First-principles data

Task: estimate the DFT (PBE) result for Ru₂Co [P6̄2m] (in the Ru₂Pt lattice).
Answer: theoretical band gap 0.0 eV

Q: What does DFT (PBE) give for InAl₂N₃ [P3m1] (+1% uniaxial deformation along [112̄0])?
A: The mean transverse strain is -0.255 %.